According to r2SCAN meta-GGA, Sc4FeGa12 (Im-3m) has a volume of 16.7 Å³ per atom. According to r2SCAN meta-GGA, a (11-22)-oriented Gd2Ni3Si surface (P63/mmc) has a work function of 3.35 eV. According to r²SCAN+U, a neutral missing oxygen atom (v_O) in ordered Ba0.5Sr0.5Fe2O4 (P-31m) has a change of the net moment by a vacancy of 0.00 μB. According to r2SCAN meta-GGA, Zn2SiTe4 (I-42m) has a volume of 30.5 Å³ per atom. According to a hydrogen-like model (on r²SCAN's band mass), titanium substituting for bismuth (Ti_Bi) in Bi2O2S (Pnnm) (remark: a hydrogen-like estimate) has a defect's donor level, below the conduction-band bottom of 0.00 eV. At the r²SCAN+rVV10 level, AgMg2AlS4 (I-42m) shows a computed least direct gap of 3.14 eV. When AlP (F-43m) is measured, the smallest direct gap is 3.6 eV (298 K, at zone centre). According to G0W0@r²SCAN, zinc-blende AlP (F-43m) (start: r²SCAN) has a least direct gap by G0W0 from r2SCAN of 4.27 eV and an excess of the least direct gap over the band gap by G0W0 from r2SCAN of 1.59 eV. According to r2SCAN meta-GGA, Ru4BeSi3 (I4/mmm) has a density of 8.68 g/cm³, an energy above competing phases of -9 meV/atom, a cohesive energy of 6.01 eV/atom and a states at Fermi level of 0.40 per eV per atom.